Simulation summary

Calculations on monoclinic Ag<sub>2</sub>Te<sub>2</sub>S (C2/m) with r2SCAN yield a N(E) within ~0.2 eV of E<sub>F</sub> of 0.451 states/eV per atom.

Calculations on Zn3HgSe2STe (Pm) with Stillinger-Weber (force field) yield a Voigt–Reuss–Hill shear modulus of 29.58 GPa, a modulus of elasticity (Hill average) of 78.10 GPa, a maximum zone-centre vibrational frequency of the computational cell of 408.0 1/cm, an enthalpy of mixing ΔH<sub>mix</sub> from the Pm end members Hg<sub>4</sub>Se<sub>2</sub>STe and Zn<sub>4</sub>Se<sub>2</sub>STe of 15.82 meV per atom, a Voigt-Reuss-Hill Poisson ratio ν<sub>VRH</sub> of 0.320 and a longitudinal sound velocity v<sub>l</sub> (polycrystalline) of 4.315 km/s.

With PET-OMAD-S+D3(BJ) (machine-learned potential), we obtain for Sc5AgS8 (F-43m) (remark: without LO-TO splitting) an ω<sub>max</sub>(Γ) of 397 1/cm.

Calculations on tetragonal Rb<sub>2</sub>KZrOF<sub>5</sub> (I4mm) with r2SCAN yield a volume of 19 A^3/atom.

Calculations on SrAg2GaSn (Imm2) with r2SCAN yield an E<sub>form</sub> of -0.4 eV atom⁻¹.

In the lab, FeSi2 (Cmce) shows a band gap of 0.88 eV (thermal gap, extrapolated to 0 K, intrinsic resistivity). With evGW0@r2SCAN, we obtain for FeSi2 (P42/mnm) a calculated bandgap energy of 1.0 eV.

With r2SCAN+SOC, we obtain for hexagonal LaZnSi (P-6m2) a N(E) within ~0.4 eV of E<sub>F</sub> of 0.604 states/eV per atom.

With r2SCAN, we obtain for rhombohedral scandium(III) sulfide (R-3) (pressure: 0.5 GPa) a volume of 22 A^3/atom.

With rSCAN, we obtain for monoclinic Pd<sub>3</sub>PtGe<sub>4</sub> (Pm) a N(E) within ~0.4 eV of E<sub>F</sub> of 0.267 states/eV per atom.

With r2SCAN+D3(BJ), we obtain for monoclinic copper aluminum ditelluride (Pm) an E<sub>form</sub> of -0.3 eV atom⁻¹.

Calculations on monoclinic Sn<sub>5</sub>GeAs<sub>6</sub> (Cm) with optB88-vdW yield an enthalpy of mixing ΔH<sub>mix</sub> from the C2/m end members GeAs and SnAs of 7.117 meV per atom.

Calculations on monoclinic AlNb<sub>2</sub>MoW<sub>2</sub> (C2/m) with PET-MAD-S 1.6 (machine-learned potential) yield an E<sub>form</sub> of 0.0 eV atom⁻¹.